| compound | space group | system | theory | remark | result |
|---|---|---|---|---|---|
| MoPt2 | Immm | external pressure of 4 GPa | DFT-PBEsol | - | density of states within about 0.2 eV of the Fermi level 0.591 states/eV per atom; mean Fermi velocity 5.495 10⁵ m/s |
| NiAg8 | I4/mmm | - | DFT-r2SCAN | doubtful: the k-mesh, or the interpolation on it, may be too coarse | density of states within about 0.2 eV of the Fermi level 0.317 states/eV per atom |
| Y3PdNiCuSi3 | P-6 | - | WC | - | density of states within about 0.2 eV of the Fermi level 0.320 states/eV per atom |
| NiAuAgIn2 | P3m1 | -2% uniaxial strain along [11-20] | DFT-PBEsol | - | density of states within about 0.2 eV of the Fermi level 0.470 states/eV per atom; energy relative to the unstrained cell 0.810 meV/atom; uniaxial stress, positive in tension -0.457 GPa |